## near-interface Ti_In in an a-HfO2/a-In2O3 stack, d_int = 3.0 Å (in a-In2O3, from interface #1)
TASK results
remark: one site in one model; a metastable level in HSE06; the glass itself may hold the carrier; involves a charge at which the stack's own anions bond to each other
thermodynamic charge-state transition energy (+3/+2) measured from the valence band top of amorphous In2O3: 0.84 eV